When ordered In0.25Al0.75As0.5Sb0.5 (space group Cm, #8) is calculated with GGA-PBEsol (remark: doubtful), the static relative permittivity is 14.0.